AlGaPSb (P-4m2, No. 115), under 3 GPa pressure | DFT-PBEsol | lowest zone-center optical phonon frequency (negative if imaginary): 51.86 cm⁻¹ | directionally averaged lattice thermal conductivity κ_L at 300 K: 19.09 W/(m K) | κ_ph(300 K) perpendicular to the c axis: 22.02 W/(m K) | lattice thermal conductivity κ_L along c at 300 K: 13.22 W/(m K) | average κ_L at 300 K (isotopically pure): 19.49 W/(m K)
AlGaIn2P4 (Pm, No. 6) | DFT-HSE06 | lowest zone-center optical phonon frequency (negative if imaginary): 59.15 cm⁻¹
TaAsO5 (P4/nmm, No. 129), uniaxial strain ε = -1.2% along [110] | DFT-r2SCAN | lowest zone-center optical phonon frequency (negative if imaginary): -85.05 cm⁻¹ | one-third of the trace of the high-frequency dielectric tensor: 3.946 | direction-averaged n(0): 1.986
CuAuSrGe2 (I-4m2, No. 119), (001) plane strained biaxially by +2.25% | HSE12 | lowest zone-center optical phonon frequency (negative if imaginary): 34.78 cm⁻¹